Computed values

Within r²SCAN, 8H-ZnS (P63mc) is found to have an orientation-averaged linear CTE (100 K) of 2.3 ×10⁻⁶ K⁻¹, an orientation-averaged linear CTE (200 K) of 5.9 ×10⁻⁶ K⁻¹, an orientation-averaged linear CTE (300 K) of 7.1 ×10⁻⁶ K⁻¹, an orientation-averaged linear CTE (400 K) of 7.6 ×10⁻⁶ K⁻¹, an orientation-averaged linear CTE (500 K) of 7.9 ×10⁻⁶ K⁻¹ and an orientation-averaged linear CTE (700 K) of 8.1 ×10⁻⁶ K⁻¹. Experimentally, ZnS (zincblende, F-43m) has a linear thermal expansion coefficient of 6.36 10⁻⁶/K (300 K).

Within r²SCAN, InAlP2 (P-4m2) is found to have an orientation-averaged linear CTE (1000 K) of 5.4 ×10⁻⁶ K⁻¹ and an orientation-averaged linear CTE (1300 K) of 5.4 ×10⁻⁶ K⁻¹.